Calculated properties

La6RuIr2Pd (R3)
functional: DFT (r2SCAN)
unscreened Drude plasma energy: 2.40 eV
minimum Drude plasma frequency over polarization directions: 2.23 eV
lowest bulk plasmon energy: 10.24 eV
solar-weighted absorptance of an optically thick sample: 47 %
visible light transmittance of a 10 nm film: 25 %
width of the photon-energy range with hyperbolic dispersion: 0.00 eV

monoclinic Bi<sub>4</sub>Ca<sub>3</sub>Zn<sub>2</sub> (C2/m, No. 12)
functional: r²SCAN+rVV10
3d-projected local density of states at the Fermi level per eV per calcium atom: 0.12
3d-projected local density of states at the Fermi level per eV per zinc atom: 0.009
6s-projected local density of states at the Fermi level per eV per bismuth atom: 0.010
6p-projected local density of states at the Fermi level per eV per bismuth atom: 0.38